First-principles data

Formula, Space group, experiment, Theory, Remark, Result
Cs2Se5, C2/m, -, hybrid DFT (HSE06), -, calculated least direct gap 1.65 eV; calculated band gap with spin-orbit coupling 1.60 eV
LaAg(IO3)4, Cc, -, r2SCAN+rVV10, -, calculated least direct gap 2.81 eV; calculated band gap with spin-orbit coupling 2.68 eV
Cr2Se2IBr, Pmm2, -, hybrid DFT (HSE06), -, calculated least direct gap 1.05 eV
monoclinic Sr3P14, P21/c, -, hybrid DFT (HSE06), -, calculated least direct gap 2.58 eV; calculated band gap with spin-orbit coupling 2.53 eV
TiHSeCl, R3m, -, hybrid DFT (HSE06), -, calculated least direct gap 2.27 eV; calculated band gap with spin-orbit coupling 1.92 eV
monoclinic CsAgHfS3, P21/m, -, r2SCAN+rVV10, -, calculated least direct gap 1.30 eV; calculated band gap with spin-orbit coupling 1.22 eV
trigonal IrAsBr2, P3m1, -, r2SCAN+rVV10, -, calculated least direct gap 1.98 eV; calculated band gap with spin-orbit coupling 1.37 eV
Ho2Be2GeO7, P-421m, -, hybrid DFT (HSE06), 4f levels left out, calculated least direct gap 6.33 eV
orthorhombic CeCd3As3, Cmcm, -, hybrid DFT (HSE06), -, calculated least direct gap 1.14 eV
monoclinic La3Al2VO9, C2/m, -, hybrid DFT (HSE06), -, calculated least direct gap 2.75 eV
TaVO5, Pnma, -, GW (G₀W₀@r2SCAN), -, calculated least direct gap 4.02 eV; quasiparticle weight at valence top 0.72; quasiparticle weight at conduction bottom 0.75; calculated band gap with spin-orbit coupling 3.98 eV; calculated least direct gap with spin-orbit coupling 4.00 eV
monoclinic Pb2(SO4)F2 (lead fluoride sulfate), C2/c, -, hybrid DFT (HSE06), -, calculated least direct gap 5.15 eV; calculated band gap with spin-orbit coupling 4.54 eV; calculated least direct gap with spin-orbit coupling 4.67 eV
LiTaF6, R-3, -, GW (G₀W₀@r2SCAN), -, calculated least direct gap 11.36 eV; quasiparticle weight at valence top 0.79; quasiparticle weight at conduction bottom 0.85; calculated band gap with spin-orbit coupling 11.16 eV; calculated least direct gap with spin-orbit coupling 11.22 eV
BaCaAsH, P63mc, -, hybrid DFT (HSE06), -, calculated least direct gap 2.44 eV; calculated band gap with spin-orbit coupling 2.34 eV
1T-HfS2, P-3m1, band gap 1.96 eV (n-type), GW (G₀W₀@r2SCAN), -, calculated least direct gap 3.07 eV; quasiparticle weight at valence top 0.76; quasiparticle weight at conduction bottom 0.78; calculated band gap with spin-orbit coupling 2.21 eV; calculated least direct gap with spin-orbit coupling 3.06 eV
triclinic C28H28N2NiO2S4, P-1, -, hybrid DFT (HSE06), -, calculated least direct gap 3.12 eV